How well do first-principles methods describe cubic CsGeI3 (Pm-3m)?

Lattice constant a: calculated: PBE 6.018 Å; r2SCAN 5.928 Å; PBEsol 5.836 Å | expt.: 6.05 Å (cubic perovskite, 573 K)